DFT results

According to DD-r2SCANH, FrCsPtH2 [I4mm, No. 107] has a theoretical E_g of 2.70 eV.
At the WC level, CdAuSb [P6_3mc, No. 186] shows a density of electronic states g(E) within roughly 0.2 eV on either side of the Fermi level of 0.364 states/eV per atom.
According to r²SCAN, LuZrSi2 [Amm2, No. 38] (lattice fixed to that of YLuSi2) has an incompressibility of 75 GPa.
At the PBEsol level, Sr2Co2GeSi [P4mm] shows a heat of formation of -0.48 eV atom⁻¹.
According to HSEsol, MgHgSe2 [Pm] (remark: doubtful: it includes the strain energy of another functional's geometry) has an energy relative to the ordered Cm structure of 1.135 meV/atom.
At the PBEsol level, Ni2AuCuN [P4/mmm] shows a density of electronic states g(E) within roughly 0.4 eV on either side of the Fermi level of 0.588 states/eV per atom.
According to HSE06, CsSrCaO6Cl [R3, No. 146] has a theoretical smallest direct gap of 3.579 eV.
According to BEEF-vdW, CaZrPb2O6 [F-43m] (remark: doubtful: it includes the strain energy of another functional's geometry) has a heat of formation of -2.03 eV atom⁻¹.
According to r²SCAN, vacancy-ordered double perovskite Cs2TeBr6 has a theoretical smallest direct gap of 2.482 eV.
At the LDA level, VMnFe [P4/nmm] (remark: doubtful: the cell isn't fully relaxed) shows a volume of 10.8 Å³/atom.
At the MACE-MPA-0 (machine-learned potential) level, Co2Pt2Cu3 [C2/m, No. 12] (remark: without LO-TO splitting) shows a highest phonon wavenumber at q = 0 (without LO–TO splitting) of 224 cm⁻¹.
According to r²SCAN, Ga4As3Bi [Amm2, No. 38] (ordered Pm structure) has a volume of 24.9 Å³/atom.
At the AM05+U level, Pb4CdS2Se3 [R-3m, No. 166] (lattice fixed to that of Pb4MgS2Se3) (remark: doubtful) shows an electron band mass of 0.13 mₑ.
At the r²SCAN level, TiNi4Al5 [P4/mmm] shows a heat of formation of -0.65 eV atom⁻¹.
According to PBEsol, Ta2Zn2C [R-3m, No. 166] (lattice fixed to that of Ta2Au2C) has a density of electronic states g(E) within roughly 0.2 eV on either side of the Fermi level of 0.459 states/eV per atom, a c11 of 208.7 GPa, a c12 of 85.73 GPa, a c13 of 55.47 GPa, a c33 of 160.6 GPa and a c44 of 5.73 GPa.
At the MS2 level, Nb2AuC [P6_3/mmc, No. 194] shows a theoretical E_g of 0.00 eV.
At the HSE06 level, Cs2SCl4Br2 [I4/mmm, No. 139] shows a theoretical smallest direct gap of 3.013 eV, a direction-averaged hole mass m_h (harmonic mean) of 1.884 mₑ, a G_H of 5.31 GPa, a Young's modulus (Voigt–Reuss–Hill average) of 13.39 GPa, a c11 of 18.78 GPa and a c12 of 5.07 GPa.
According to PBEsol, Nb6Mo5Pt [Immm, No. 71] has a density of electronic states g(E) within roughly 0.4 eV on either side of the Fermi level of 0.599 states/eV per atom.
According to r2SCAN+SOC, Mn2SnGe [I4mm] (+3% biaxial strain in the (001) plane) has a volume of 15.4 Å³/atom.
According to r2SCAN+rVV10, Co3PtSe4S4 [C2/m, No. 12] (lattice fixed to that of Co3NiSe4S4) has a mean distance to the closest neighbouring atom of 2.276 angstrom and an average of the 6 shortest interatomic distances from the Pt site of 2.388 angstrom.
At the MS-PBEl level, B2 PdAl (+0.8% (001) biaxial strain) (remark: doubtful: the k-mesh, or the interpolation on it, may be too coarse) shows a volume of 14.3 Å³/atom.
According to PBEsol, MnTi2Se4 [C2/m, No. 12] (magnetic configuration: parallel) has a largest single-site spin moment (m_max) of 3.562 μB, a density of electronic states g(E) within roughly 0.4 eV on either side of the Fermi level of 0.601 states/eV per atom and a spin polarization P close to the Fermi level of -15.00 %.
At the r²SCAN level, LuY5Bi6 [C2/m, No. 12] shows a volumetric mass density of 8.284 g/cc, a mean distance to the closest neighbouring atom of 3.135 angstrom, a lattice parameter a of 7.718 angstrom, a unit-cell edge length b of 13.36 angstrom, a unit-cell edge length c of 7.722 angstrom and a lattice angle β of the conventional cell of 109.4 deg.
At the LDA level, C4H10Br2CuN10 [P-1] shows a net magnetic moment μ of 0.04 Bohr magnetons per atom.
At the PBEsol+DMFT level, LaFeIrGa2 [I-4m2] shows a max. long-lived d moment (PM state) of 2.084 μB and a largest instantaneous d-shell magnetic moment of 2.476 μB.
According to HSE06+D3, Hf2SnSSe5 [P3m1, No. 156] (biaxially strained by +2% in the (0001) plane, cell otherwise fixed) has a theoretical E_g of 1.28 eV.
At the PET-MAD-S 1.6 (machine-learned potential) level, SnHg4SeTe4 [I4/mmm, No. 139] shows a volume of 28.3 Å³/atom.
At the HSE06 level, Ga3NAs2 [P3m1, No. 156] (lattice fixed to that of Ga3NP2) shows a density of electronic states g(E) within roughly 0.4 eV on either side of the Fermi level of 0.042 states/eV per atom.
According to r²SCAN, K2FeRuO6 [R3m, No. 160] (uniaxially strained by -1% along [0001]) has a net magnetic moment μ of 0.18 Bohr magnetons per atom.
At the HSE12 level, C10H18Br2N4O2Sn [P-1, No. 2] shows a theoretical smallest direct gap of 5.283 eV.
At the PBEsol level, InGa3Al4N8 [P3m1] (+2.25% uniaxial strain along [0001]) shows a direction-averaged hole mass m_h (harmonic mean) of 0.727 mₑ, a strain energy per atom of 5.872 meV/atom and a uniaxial stress (+ tensile, − compressive) of 7.504 GPa.
At the PBEsol level, MgBeZn2Se4 [I-42m, No. 121] shows a theoretical E_g of 2.04 eV.